Simulation summary

Crystal & Case & Functional & Remark & Summed IR stretch intensity (before the step, E ⊥ surface) [km/mol] \\
\hline
(OH + H)/Si(100)-(2×1) with one pair on every dimer and all pairs oriented alike along the row & cell's unreacted Si-H bonds (2, held in place) around the step O-H* + MoO2Cl2 → O-MoO2Cl* + HCl, computational cell 1.2 nm² in area & PBEsol Born charges & not checked against measurements; rough, from few k-points & 27 \\
hydroxylated (101) face of α-cristobalite SiO$_2$ with 4.9 OH nm⁻² present as single silanols & cell's unreacted O-H bonds (3, held in place) around the step O-HfCl3* + N2H4 → O-HfCl2(NHNH2)* + HCl (earlier: HfCl4 binds at O-H and loses Cl as HCl), computational cell 1.6 nm² in area & PBEsol Born charges & not checked against measurements; rough, from few k-points & 29 \\
hydrogen-terminated Si-face 4H-SiC(0001) surface (one H on each surface Si) & cell's unreacted Si-H bonds (7, held in place) around the step Si-H* + HfCl4 → Si-HfCl3* + HCl, computational cell 1.0 nm² in area & PBEsol Born charges & not checked against measurements; rough, from few k-points & 104 \\